Be substituting for Pd in PdSe2 [Pbca] (1 in 8) was studied in DFT (PBEsol), where its substitution energy equals 0.31 eV.

Within r2SCAN meta-GGA, substitutional niobium on the tungsten site ($\mathrm{Nb_{W}}$) in WPt$_3$ [#194] (substituted fraction x = 1/6) is found to have a substitution energy of -2.03 eV.

A Cd-on-Zn substitution in ZnAg2GeS4 [Pmn2_1, no. 31] (1 in 4) was studied in DFT (PBEsol), where its substitution energy equals 0.31 eV.

Si substituting for Ge (5-fold site) in Fe2Ge3 [P-4c2] (1 in 24) was studied in SOGGA (remark: doubtful: it includes the strain energy of another functional's geometry), where its substitution energy equals -0.51 eV.

I substituting for Se in Hg2Zn2S3Se [Cm] (1 in 4) was studied in BLYP (remark: doubtful: it includes the strain energy of another functional's geometry), where its substitution energy equals 0.89 eV.

Substitutional potassium on the sodium site ($\mathrm{K_{Na}}$) in NaAgF$_6$ [#148] (substituted fraction x = 1/4) was studied in DFT (PBEsol), where its substitution energy equals -0.34 eV.

Substitutional manganese on the chromium site ($\mathrm{Mn_{Cr}}$) (site 3 of 4) in TlCr$_3$Se$_5$ [#2] (substituted fraction x = 1/12) was studied in MACE-MPA-0 (machine-learned potential), where its substitution energy equals 0.15 eV.

Within r2SCAN+SOC, Tl substituting for In in Y6In2N [Fm-3m] (1 in 8) is found to have a substitution energy of 0.26 eV.